{"compound": "c-Si", "system": "(B_Si + Si_i) complex, spin state with total moment 0 μB for defect charge +1 and 1 μB for defect charge 0", "method": "HISS", "remark": "one charge is never the lowest (negative U); such values missed their lab check", "vertical electron photoionization energy of the defect in charge state 0 [eV]": 1.05, "vertical emission energy for radiative hole capture at charge state 0 [eV]": 0.36}
{"compound": "N-substituted o-HfO2 (Pca2₁, polar) with N on 3.12% of anion sites and compensating vacancies on 1.56% of O sites", "system": "(111) film, 0% biaxial, Hf32O61N2 cell, uniform reversal (polar and spacer layers interchange)", "method": "HSE06 on r²SCAN+rVV10 geometries", "remark": "another path to the same state is lower", "calculated bandgap (at the transition state) [eV]": 4.6}
{"compound": "wurtzite GaN", "space_group": "P63mc", "system": "Ca on Ga's site, charge 0, spin 1/2, about Cs symmetry, nucleus: Ga with 4 N at 1.94 to 1.96 Å, 3.4 Å from the atom with the most spin, mean of 2 alike", "method": "PBEsol on HSE06 geometries", "remark": "the isotropic part lacks core polarization", "isotropic hf interaction constant a of ⁶⁹Ga [MHz]": -9.72, "Ga-69 dipolar hyperfine constant A_dip (A∥ = A_iso + 2A_dip) [MHz]": 0.35}
{"compound": "amorphous Ga-Zn-O with Ga:Zn = 1:1", "system": "O atom (bonded to 2 Ga and 1 Zn at 1.84 to 2.01 Å) (the lower in coupling of 2 such), pristine, quenched model 8", "method": "HSE06 on r²SCAN geometries", "remark": "such values missed their lab check; a learned potential made the glass; the sign means little, as η is near 1", "¹⁷O quadrupole coupling constant (C_Q) [MHz]": -5.38}